According to MACE-MPA-0 (machine-learned potential), a two-dimensional crystal of Ga₃TeSeS has an energy of mixing from Ga3TeSe2 and Ga3TeS2 as such sheets of 2.901 meV/atom.